| compound | symmetry | system | method | result |
|---|---|---|---|---|
| Zn2Ag2Ca (100) | I4/mmm | 6.2 Å slab | r2SCAN meta-GGA | nearest-neighbor distance averaged over all atoms 2.703 Å; height difference between the highest and lowest nuclei in the film 4.417 Å; shortest interatomic distance d_min 2.507 Å |
| Rh2Ta (001) | Pnma | 4.1 Å slab | r2SCAN meta-GGA | nearest-neighbor distance averaged over all atoms 2.425 Å; height difference between the highest and lowest nuclei in the film 2.697 Å; shortest interatomic distance d_min 2.304 Å |
| NiCoLaAs2 | - | (100) film, t ≈ 8 Å, outermost La atoms replaced with Ce | DFT (PBEsol) | nearest-neighbor distance averaged over all atoms 2.416 Å; out-of-plane distance between the outermost atoms 6.679 Å; distance from a substituted site to the nearest host atom in the film 2.830 Å |
| InTa4Se4S4 (001) | F-43m | 5.2 Å slab | r2SCAN meta-GGA | nearest-neighbor distance averaged over all atoms 2.458 Å; height difference between the highest and lowest nuclei in the film 3.048 Å; shortest interatomic distance d_min 2.357 Å |
| BaGeP2 | I-42d | (110) surface, 10.2 Å film | HSE06 hybrid DFT | nearest-neighbor distance averaged over all atoms 2.488 Å; height difference between the highest and lowest nuclei in the film 8.943 Å; shortest interatomic distance d_min 2.172 Å |
| SnHfSr2O6 (100) | I4/m | 8.5 Å slab | r2SCAN meta-GGA | nearest-neighbor distance averaged over all atoms 2.106 Å; height difference between the highest and lowest nuclei in the film 7.821 Å; shortest interatomic distance d_min 1.918 Å |
| Al2GaAuLa (100) | Imm2 | 4.3 Å slab | r2SCAN meta-GGA | nearest-neighbor distance averaged over all atoms 2.712 Å; height difference between the highest and lowest nuclei in the film 2.460 Å; shortest interatomic distance d_min 2.577 Å |
| WTa2N3 (11-20) | P-6m2 | 4.4 Å slab | r2SCAN meta-GGA | nearest-neighbor distance averaged over all atoms 2.102 Å; height difference between the highest and lowest nuclei in the film 2.786 Å; shortest interatomic distance d_min 2.068 Å |